Simulation summary

Task: estimate the r2SCAN meta-GGA result for La2 P4 Pd1 Rh3 [P-4m2].
Answer: saturation magnetization 0.013 T and P(E_F) 1 %

Q: What does r²SCAN+U+rVV10 give for Be1 Cr1 F6 Sn1 [P1]?
A: The saturation magnetization is 0.38 T.

Q: What does r2SCAN meta-GGA give for Fe1 Nb1 Ru2 [Fm-3m]?
A: The saturation magnetization is 0.95 T and the P(E_F) is -30 %.

Task: estimate the r2SCAN meta-GGA result for Au1 Pd7 [Fm-3m].
Answer: saturation magnetization 0.21 T and P(E_F) -49 %

Task: estimate the r²SCAN+U result for UTiF6 [Immm].
Answer: saturation magnetization 0.29 T

Q: What does r2SCAN meta-GGA give for HfCrAs [P-62m]?
A: The saturation magnetization is 0.60 T and the P(E_F) is 63 %.

Task: estimate the r2SCAN meta-GGA result for EuAt2·2H2O [C2/c].
Answer: saturation magnetization 0.50 T

Q: What does r2SCAN meta-GGA give for F6 K2 Pd1 Rb1 [P2_1/c]?
A: The saturation magnetization is 0.064 T.

Q: What does r²SCAN+rVV10 give for Bi1 Ca1 Sc1 [I4/mmm]?
A: The saturation magnetization is 0.11 T and the P(E_F) is 54 %.

Task: estimate the r2SCAN meta-GGA result for Cs2 Np1 O10 S2 [P2_1/c].
Answer: saturation magnetization 0.043 T

Q: What does r2SCAN meta-GGA give for Al20 Cr2 Y1 [Fd-3m]?
A: The saturation magnetization is 0.10 T and the P(E_F) is 2 %.

Q: What does r²SCAN+rVV10 give for Cs4LaU3Se8 [R-3m]?
A: The saturation magnetization is 0.19 T and the P(E_F) is 100 %.